crystal  system  theory  remark  result
amorphous SiO2 with 4.1 F/nm²  ligand transfer F* + Hhfac → hfac* + HF, which hands hfac to a top Si atom (originally bonded to 3 O and 1 F), 1.45 nm² supercell  rev-vdW-DF2//r²SCAN+rVV10  r2SCAN+rVV10 missed its lab check on barriers; a lower path may exist; one patch of a glass that a learned potential made  forward activation barrier starting from the adsorbed reactant 1.48 eV; transition state energy with respect to the separated reactants 0.94 eV; reverse barrier height referenced to the adsorbed products 0.36 eV; overall barrier including desorption (largest rise from any state to a later one) 1.48 eV
H-terminated Si(110)  reaction GeCl2(g) + H* → GeHCl2* (insertion in a surface bond) at a surface Si atom, 1.25 nm² supercell  RPBE//r²SCAN+rVV10  not checked against measurements  surface reaction barrier from the adsorbed reactant, E_act 1.45 eV; E_TS relative to separated reactants 1.54 eV; reverse barrier 1.52 eV; ΔE‡_overall, largest rise from any state to a subsequent one 1.54 eV